{"compound": "dioptase (CuSiO₃·H₂O)", "method": "r2SCAN meta-GGA", "bulk modulus [GPa]": 100}